SrMgSe₂ (R3̄m, No. 166), neutral Va_{Se}, -1.5% biaxial strain in the (0001) plane (cubic {111}), 28-atom supercell, referenced to the pure elements | DFT (PBEsol) | formation energy E_f 4.21 eV
half-Heusler YPtSb, neutral Va_{Pt}, relative to the pure elements, supercell of 24 atoms | DFT (PBE) (remark: doubtful: it includes the strain energy of another functional's geometry) | formation energy E_f 1.38 eV
akimotoite (MgSiO₃) (R3̄, No. 148), neutral Si_{Mg}, relative to the pure elements, supercell of 40 atoms | PBE+D3 (remark: doubtful: it includes the strain energy of another functional's geometry) | formation energy E_f 6.27 eV
AlVC₂ (R3m, No. 160), neutral Hᵢ, relative to the pure elements, supercell of 28 atoms | revPBE (remark: doubtful: it includes the strain energy of another functional's geometry) | formation energy E_f 0.51 eV
ScAlN2 (P3m1), neutral N vacancy (next to 3 Al and 1 Sc), 36-atom cell, from the pure elements | DFT (PBE) | formation energy E_f 4.55 eV
ordered Hf₀.₇₅Zr₀.₂₅O₂ (I4̄2m, No. 121), neutral Zr_{Hf} (8-fold site), relative to the pure elements, supercell of 24 atoms | MACE-MPA-0 (machine-learned potential) | formation energy E_f 0.61 eV
HfNbC₂ (P4/mmm, No. 123), neutral Hf_{Nb}, relative to the pure elements, supercell of 32 atoms | DFT (PBEsol) (remark: doubtful) | formation energy E_f -0.72 eV
Ni₃Al₄ (P1̄, No. 2), neutral Ni_{Al} (site 2 of 2), 35-atom supercell, Al-rich conditions | DFT (PBE) | formation energy E_f 2.42 eV
MoSi2-type OsAl₂, neutral Va_{Al}, 27-atom supercell at -1.6% equibiaxial strain parallel to (001), Os-rich growth conditions | LAK (remark: doubtful: it includes the strain energy of another functional's geometry) | formation energy E_f 2.61 eV
K₂PdC₂ (P3̄m1, No. 164), neutral Va_{Pd}, relative to the pure elements, supercell of 30 atoms | DFT (LDA) | formation energy E_f 1.71 eV
Hf2GaSb3 (P-4m2), neutral Sb vacancy (8-fold site), 24-atom cell, from the pure elements | PET-OMat-S (machine-learned potential) | formation energy E_f 1.98 eV
ordered InTe₀.₅Se₀.₅ (Pmn2₁, No. 31), neutral Se_{Te} (site 1 of 2), relative to the pure elements, supercell of 32 atoms | rev-vdW-DF2 | formation energy E_f -0.36 eV
In2GaAs2Sb (Cm), neutral Ga vacancy, 30-atom cell, from the pure elements | PET-OMat-S (machine-learned potential) | formation energy E_f 2.48 eV
Fe (Fm3̄m, No. 225), neutral Oᵢ, relative to the pure elements, supercell of 27 atoms | DFT (PBEsol) (remark: doubtful: the cells may be in different spin or electronic states, so their differences needn't come from the stated change) | formation energy E_f -0.74 eV
ordered AlSe₀.₅S₀.₅ (P6̄m2, No. 187), neutral Va_{Se}, relative to the pure elements, supercell of 32 atoms | PET-OMat-S+D3(BJ) (machine-learned potential) | formation energy E_f 3.15 eV
ordered W₀.₅Mo₀.₅Se₂ (P6̄m2, No. 187), neutral W_{Se} (next to 3 Mo), relative to the pure elements, supercell of 24 atoms | PET-OMat-S (machine-learned potential) (remark: doubtful: it includes the strain energy of another functional's geometry) | formation energy E_f 5.40 eV
ordered Ga₀.₂₅Al₀.₇₅N (P3m1, No. 156), neutral Alᵢ, relative to the pure elements, supercell of 32 atoms | DFT (PBE) (remark: doubtful: it includes the strain energy of another functional's geometry) | formation energy E_f 7.83 eV
ordered PbHf₀.₅Ti₀.₅O₃ (P4mm, No. 99), neutral Va_{Hf}, relative to the pure elements, supercell of 40 atoms | PW91 (remark: doubtful: it includes the strain energy of another functional's geometry) | formation energy E_f 14.54 eV
Y2TaNbO8 (C2), neutral O vacancy (site 4 of 4), 24-atom cell, from the pure elements | SevenNet-0 (machine-learned potential) | formation energy E_f 6.09 eV
CaMg₃H₈ (Immm, No. 71), neutral Va_{Mg} (site 2 of 2), relative to the pure elements, supercell of 24 atoms | PET-OMat-S (machine-learned potential) | formation energy E_f 2.92 eV
Sn₂SiGe₃ (P3m1, No. 156), neutral Geᵢ, relative to the pure elements, supercell of 24 atoms | DFT (r2SCAN) (remark: doubtful: it includes the strain energy of another functional's geometry) | formation energy E_f 3.26 eV
ordered Zr₀.₅Ti₀.₅N (R3̄m, No. 166), neutral Va_{Zr}, relative to the pure elements, supercell of 28 atoms | DFT (PBE) | formation energy E_f 2.33 eV
ZnIn₂GeO₆ (R3̄, No. 148), neutral In_{Ge}, relative to the pure elements, supercell of 40 atoms | PW91 (remark: doubtful: it includes the strain energy of another functional's geometry) | formation energy E_f 2.50 eV
monoclinic Li₂MnO₃, neutral Mn_{Li} (site 2 of 3), relative to the pure elements, supercell of 36 atoms | DFT (LDA) | formation energy E_f 2.70 eV